SrMg8Ag4 in I4/mmm, no. 139 | r2SCAN meta-GGA (remark: metallic, and in good metals electrons carry most of the heat) | bulk over shear modulus: 2.54 | longitudinal sound speed: 4.26 km/s | transverse sound speed: 2.16 km/s | mean sound speed: 2.43 km/s | Debye temperature: 260 K | minimum lattice thermal conductivity: 0.62 W/(m K)